Relaxed structures from a DFT study of the gas-phase reaction Al(CH3CH(CH3)O)(CH3)2 + Si(NH2)(OSiH3)3 → Al(CH3CH(CH3)O)(CH3)(NH2) + Si(CH3)(OSiH3)3; second reactant: a molecular model of an amino group on oxide, surface modeled: silicon oxynitride

They can include metastable forms and fragments. Learned potentials proposed many of the starting structures.

The products' complex (1 Al, 5 C, 24 H, 1 N, 4 O and 4 Si atoms, singlet), relaxed in ωB97X-D3(BJ):
39
pbc="F F F"
Al -0.441 -0.533 -0.849
C -2.337 -0.467 -1.276
H -2.911 -1.196 -0.68
H -2.758 0.531 -1.065
H -2.539 -0.687 -2.338
C 1.443 -1.116 2.887
H 1.343 -1.655 3.842
H 1.902 -1.794 2.152
H 2.114 -0.258 3.043
C -0.116 1.679 -3.473
H -0.535 0.702 -3.765
H -0.919 2.276 -3.016
H 0.226 2.19 -4.386
C 1.036 1.495 -2.495
H 1.433 2.488 -2.217
C 2.167 0.643 -3.058
H 2.968 0.528 -2.312
H 2.594 1.109 -3.96
H 1.794 -0.359 -3.324
O 0.546 0.908 -1.293
N 0.426 -2.102 -0.96
H 0.011 -2.933 -1.352
H 1.429 -2.21 -0.929
Si -0.201 -0.546 2.287
O -0.919 0.46 3.328
Si -1.458 2.012 3.404
H -1.69 2.545 2.038
H -2.74 2.005 4.152
H -0.477 2.859 4.122
O -1.204 -1.776 1.962
Si -1.217 -3.38 1.604
H -2.015 -4.061 2.656
H -1.873 -3.605 0.295
H 0.155 -3.945 1.61
O -0.037 0.233 0.816
Si 0.96 1.64 0.455
H 2.405 1.446 0.153
H 0.355 2.92 0.003
H 1.082 1.953 1.937
